First-principles data

## zirconia(010) slab (space group Pnma), d_slab = 6.8 Å
DFT-PBEsol results
surface energy: 1.52 J/m2
lab value: ZrO2 (amorphous): mean surface energy = 0.7 J/m² (surface enthalpy, derived from calorimetric data)

## Si3CGe2(11-20) slab (space group P3m1), d_slab = 7.3 Å
SevenNet-0 (machine-learned potential) results
surface energy: 0.46 J/m2

## LiAg (space group P63/mmc), (10-10) surface, 5.1 Å film
revPBE results
remark: doubtful: it includes the strain energy of another functional's geometry
surface energy: 0.55 J/m2

## MnP-type nickel germanide(010) slab, d_slab = 5.2 Å
DFT (LDA) results
remark: doubtful: it includes the strain energy of another functional's geometry
surface energy: 1.76 J/m2

## matlockite-type barium hydride chloride(100) slab, d_slab = 10.9 Å
MACE-MPA-0 (machine-learned potential) results
surface energy: 0.44 J/m2

## NbMn (space group R-3m), (10-10) surface, 4.3 Å film
DFT-PBE results
remark: doubtful
surface energy: 2.14 J/m2

## cobalt monoboride(001) slab (space group Pnma), d_slab = 3.9 Å
DFT-PBE results
remark: doubtful: it includes the strain energy of another functional's geometry
surface energy: 3.16 J/m2

## boron nitride(110) slab (space group F-43m), d_slab = 7.6 Å
vdW-DF-cx results
remark: doubtful: it includes the strain energy of another functional's geometry
surface energy: 3.39 J/m2

## TiGeO4(010) slab (space group Cmmm), d_slab = 16.3 Å
BLYP results
remark: doubtful: it includes the strain energy of another functional's geometry
surface energy: 0.75 J/m2

## β-Ga2O3 (space group C2/m), (100) surface, 11.9 Å film
MACE-MPA-0 (machine-learned potential) results
surface energy: 0.44 J/m2

## B1 zinc oxide(001) slab, d_slab = 6.4 Å
LDA (VWN) results
remark: doubtful: it includes the strain energy of another functional's geometry
surface energy: 1.00 J/m2

## Na2PtH6 (space group Fm-3m), (110) surface, 10.2 Å film
DFT (LDA) results
remark: doubtful: it includes the strain energy of another functional's geometry
surface energy: 0.34 J/m2

## HfNiSi2(100) slab (space group Pmn21), d_slab = 7.7 Å
PET-OMat-S (machine-learned potential) results
surface energy: 1.33 J/m2

## ordered SrHf0.5Zr0.5N2(010) slab (space group C2/m), d_slab = 8.3 Å
PET-OMAD-S (machine-learned potential) results
surface energy: 1.67 J/m2

## PdNi2 (space group P-3m1), (10-10) surface, 6.9 Å film
DFT-r2SCAN results
remark: doubtful: it includes the strain energy of another functional's geometry
surface energy: 1.97 J/m2

## permingeatite (Cu3SbSe4), (100)-oriented surface, d_slab = 14.1 Å
DFT-r2SCAN results
remark: doubtful: the cell's symmetry or starting geometry may have kept it from a lower structure
surface energy: 0.80 J/m2